Simulation summary

| crystal | symmetry | case | functional | remark | result |
|---|---|---|---|---|---|
| Sn$_{2}$ZnBeAs$_{4}$ | I$\bar{4}$2m | - | DFT (PBEsol) | - | lowest optical phonon at the zone centre (negative if imaginary) 66.95 cm⁻¹ |
| ordered Mg$_{0.6}$Zn$_{0.2}$Cd$_{0.2}$ | Imm2 | at a pressure of 2 GPa | DFT (PBEsol) | - | volume 19.8 Å³/atom |
| ordered Ga$_{0.4}$Al$_{0.6}$P | I$\bar{4}$m2 | - | r2SCAN meta-GGA | without LO-TO splitting | highest zone-center phonon 478 cm-1 |
| Ni$_{4}$SnZr | F$\bar{4}$3m | at a pressure of 2.5 GPa | DFT (PBEsol) | without LO-TO splitting | highest zone-center phonon 366 cm-1 |
| V$_{5}$Ta | P$\bar{3}$m1 | - | HSE06 hybrid DFT | - | density of states within about 0.2 eV of the Fermi level 1.193 states/eV per atom |
| Sc$_{2}$C$_{3}$N$_{6}$ | C2/m | - | DFT (PBEsol) | - | volume 10.7 Å³/atom |
| Zr3N4 | Fd-3m | - | PET-OMat-S+D3(BJ) (machine-learned potential) | - | mean lattice thermal conductivity at 300 K 9.653 W/(m K); mean lattice thermal conductivity at 300 K with a single isotope of each element 9.771 W/(m K) |
| CuZr$_{2}$Ge | P4/mmm | - | DFT (PBEsol) | - | volume 17.4 Å³/atom |
| β-TaNO | P2$_{1}$/c | (001)-plane biaxial strain: +2% | DFT (PBEsol) | - | static dielectric constant 28.9 |
| CsMg2Zn2As3 | Pmmm | - | r2SCAN meta-GGA | - | formation energy -0.64 eV/atom |
| CsRbLi4P2 | Pmm2 | - | DFT (PBEsol) | doubtful | static dielectric constant 12.7 |
| ReK$_{2}$RbO$_{4}$ | I$\bar{4}$ | (001)-plane biaxial strain: -0.8% | HSE06 hybrid DFT | - | strain normal to the (001) plane 1.368 % |
| CuBa$_{2}$TeO$_{6}$ | I4/mmm | - | HSEsol | - | largest spin moment on one atom 0.782 μB |
| CaAu | Cmcm | - | DFT (PBEsol) | - | volume 27.3 Å³/atom |
| ordered CsK$_{1.5}$Na$_{0.5}$H$_{2}$F | C2 | - | r2SCAN meta-GGA | - | mean distance from Na to its 5 nearest neighbours 2.407 Å; mean distance from K to its 5 nearest neighbours 2.634 Å |
| ordered AlP$_{0.5}$As$_{0.5}$ | R3m | (0001)-plane biaxial strain: +1.5% | PBEsol on HSE06 bands+SOC | - | electron mobility at 300 K (mean over directions) 432.1 cm²/(V s); electron mobility at 300 K (in the strained plane, on average) 465.4 cm²/(V s); electron mobility at 300 K (normal to the strained plane) 365.5 cm²/(V s) |